Simulation summary

PBEsol run on Fe8MnNi (P3m1) finished: density of states N(E) averaged over approximately EF ± 0.2 eV = 1.244 states/eV per atom, spin polarization P close to the Fermi level = -3.37 %, largest on-site spin moment = 0.857 Bohr magnetons